Computed values

DFT (r2SCAN) run on MgSn(BO3)2 (R-3) finished: ΔH_f = -2.52 eV per atom
DFT (r2SCAN) run on SrMg2In2 (I4/mmm) finished: ΔH_f = -0.38 eV per atom
DFT (r2SCAN) run on Y2Co7 (R-3m) finished: net magnetic moment μ = 1.14 μ_B/atom [experiment: Y2Co7 (phase not stated): saturation moment per atom 0.822 μB]
r2SCAN+rVV10 run on Ag2PbTe3 (Immm) finished: shear modulus G = 22 GPa, Young's modulus (Y) = 57 GPa
DFT (r2SCAN) run on AgW23N48 (C2) finished: density = 5.51 g/cm³, cohesive energy = 5.92 eV per atom
DFT (r2SCAN) run on B2 CsF (111) (remark: perhaps lowered by a distortion) finished: surface energy per unit area = 0.22 J/m2
DFT (r2SCAN) run on Mn11Si8 (001) (Pnma) finished: work function = 4.25 eV
DFT (r2SCAN) run on TbNiGe3 (Cmmm) finished: ΔH_f = -0.62 eV per atom
DFT (r2SCAN) run on Zr4PdCd (P4/mmm) finished: net magnetic moment μ = 0.00 μ_B/atom
the study of a molecule's splitting in DFT (r2SCAN, on a path from the gas that only a learned potential relaxed) run on HfCoGa (11-21) (P-62m) (remark: on the HfCo side of (11−21)) finished: kinetic barrier to dissociative adsorption of H2 gas with the r2SCAN meta-GGA = 0 eV
r2SCAN+rVV10 run on CuBe2GaS4 (I-4) finished: ΔH_f = -0.96 eV per atom
DFT (r2SCAN) run on Lu12Y11NbO26(O2)11 (001) (P1) finished: surface energy per unit area = 1.08 J/m2